Calculated properties

Calculations on LuMo6S8 (R-3) (r2SCAN structure) with r2SCAN + Boltzmann transport with a constant mean free path (remark: this method missed its lab check; so anisotropic that a polycrystal's value can lie far from the mean) yield an ordinary weak-field Hall coefficient at 295 K (negative if electron-like) (field along a) of 11.8 ×10⁻¹⁰ m³/C, an ordinary weak-field Hall coefficient at 295 K (negative if electron-like) (field along c) of 28.7 ×10⁻¹⁰ m³/C and an ordinary weak-field Hall coefficient at 295 K (negative if electron-like) (averaged over directions) of 17.4 ×10⁻¹⁰ m³/C.
With r2SCAN + Boltzmann transport with a constant relaxation time, we obtain for BaSb3 (C2/m) (r2SCAN structure, axes c < b < a) (remark: this method missed its lab check on Hall coefficients for a constant mean free path; without dispersion, so weakly bound layers or chains may lie too far apart; the mean Hall coefficient's sign depends on the scattering that is assumed; so anisotropic that a polycrystal's value can lie far from the mean) an ordinary weak-field Hall coefficient at 295 K (negative if electron-like) (averaged over directions) of 7.83 ×10⁻¹⁰ m³/C.
Calculations on Pt5P2 (C2/c) (r2SCAN structure, axes b < c < a) with r2SCAN + Boltzmann transport with a constant relaxation time (remark: this method missed its lab check on Hall coefficients for a constant mean free path; a component's sign depends on the scattering that is assumed) yield an ordinary weak-field Hall coefficient at 295 K (negative if electron-like) (averaged over directions) of 1.83 ×10⁻¹⁰ m³/C.
Calculations on Zr2NiP2 (P63/mmc) (r2SCAN structure) with r2SCAN + spin-orbit coupling + Boltzmann transport with a constant mean free path (remark: the same calculation in r2SCAN missed its lab check) yield an ordinary weak-field Hall coefficient at 295 K (negative if electron-like) (field along a) of -13.5 ×10⁻¹⁰ m³/C, an ordinary weak-field Hall coefficient at 295 K (negative if electron-like) (field along c) of -17.8 ×10⁻¹⁰ m³/C and an ordinary weak-field Hall coefficient at 295 K (negative if electron-like) (averaged over directions) of -14.9 ×10⁻¹⁰ m³/C.